{"compound": "AgSbTe2", "space_group": "R-3m", "observed": "AgSbTe2 (Fm-3m): formation enthalpy -44.5 kJ/mol (298 K, EMF)", "method": "rSCAN", "ΔH_f [eV per atom]": -0.09}
{"compound": "B1 SSc", "method": "DFT (PBEsol)", "remark": "without LO-TO splitting", "highest phonon wavenumber at q = 0 (without LO–TO splitting) [cm^-1]": 326}
{"compound": "As3GaIn2", "space_group": "P-3m1", "method": "DFT (PBEsol)", "remark": "without LO-TO splitting", "highest phonon wavenumber at q = 0 (without LO–TO splitting) [cm^-1]": 148}
{"compound": "Cu2O", "space_group": "Pn-3m", "system": "+0.5% biaxial strain in the (001) plane", "observed": "unstrained Cu2O (Pn-3m): electron mass 0.98 m_e", "method": "RPBE", "m_e* [m₀]": 0.95}